{"formula": "platinum (Pt)", "sg": "Fm-3m", "case": "suspended (111)-oriented film, 1.13 nm in thickness,, thickness 5 ML, temperature 300 K, current direction [1-21]", "xc": "PBEsol + non-self-consistent spin-orbit coupling", "remark": "not checked against measurements", "ballistic conductance per unit width G/W [G₀/nm]": 22.2, "ballistic conductance per unit area [×10¹⁵ S/m²]": 1.52, "ballistic conductance per unit area normalised by its bulk value": 0.856, "relative conductivity σ/σ_bulk (constant-τ approximation, same τ for both)": 0.725}
{"formula": "Ru(cymene)(chd)/purge/O3/purge sequence for thermal ALD of Ru on Ru(0001)", "case": "doses: 10 Pa for 2 s then 100 Pa for 10 s, with 5 s purges, chd: 1,3-cyclohexadiene, cymene: p-cymene", "xc": "a mean-field microkinetic model on rev-vdW-DF2 (worse than guessing on published processes)", "remark": "this model missed its lab check; the model has no sink for the precursor's carbon, so any that stays limits growth; rests on which adsorbates are assumed to crowd each other; the precursor may go on decomposing, so the real window may end far lower; the film may be impure", "lowest deposition temperature within the ALD window, scanned from 50 to 400 °C [°C]": 300}
{"formula": "the reaction MoO(CH2CHCH2)* → Mo(CH2CHCH2)* + O* on Mo(110)", "xc": "harmonic transition-state theory on rev-vdW-DF2", "remark": "this method missed its lab check on barriers", "lg(k_fwd/s⁻¹) at 200 °C": 4.3, "lg(k_fwd/s⁻¹) at 300 °C": 5.9, "lg(k_fwd/s⁻¹) at 400 °C": 7.0, "log10 of the reverse rate constant in s⁻¹ at 300 °C, per site at unit coverages": 6.2}
{"formula": "the gas-phase reaction MoCl5 + Si(OH)(OSiH3)3 → Mo(OSi(OSiH3)3)Cl4 + HCl", "case": "second reactant: a molecular model of a lone silanol; surface modeled: silica", "xc": "ωB97X-D3(BJ)", "length of the first reactant's molybdenum–chlorine bond undergoing reaction [Å]": 2.28, "Mayer bond index for the Mo-Cl bond that reacts in the first reactant": 1.13, "Hirshfeld charge q_Mo in reactant 1 [e]": 0.65, "bond distance d(H–O) (reactant 2, reacting bond) [Å]": 0.96, "H–O Mayer bond order in the second reactant (reacting bond)": 0.93}